Simulation summary

When the (110) surface of zinc-blende ZnS in F-43m (9.5 Å film) is calculated with GGA-PBE, the calculated minimum direct band gap is 2.486 eV. Experimentally, bulk ZnS (sphalerite, F-43m) has a band gap of 3.6 eV (at Γ). We ran HSE on the (110) surface of CaH2 in Fm-3m (22.8 Å film) and found that its calculated minimum direct band gap is 1.291 eV.